Simulation summary

- initially bare monoclinic HfO2(-111), then modified (O replaced by S: 0.8 per nm²), recoil ejection of Hf from the surface, kick along the outward normal to the Hf atom, which has 5 Hf-O and 1 Hf-S bonds to the surface and lies 1.13 Å below the highest atom, 1.31 nm² cell at 0 K, one trajectory after a recoil of 17.93 eV: r²SCAN molecular dynamics off-normal angle of the HfOS trajectory as it gets clear of the surface 13 degrees, lateral kinetic energy of HfOS as it clears the surface 0.05 eV, ro-vibrational KE of HfOS upon detachment from the surface 1.75 eV, slab kinetic energy at the moment of HfOS escape 1.55 eV, largest slab-atom displacement at the moment the ejected HfOS comes clear 0.74 angstrom